DFT results

Within TASK, substitutional Zr on an Al site near the amorphous ZrO2/amorphous Al2O3 interface (5-coordinated site (all O) in amorphous Al2O3, 2.0 Å away from interface 1) (remark: one site in one model; shallow levels aren't counted) is found to have an equilibrium charge state over the entire bandgap of amorphous ZrO2 of 1 e.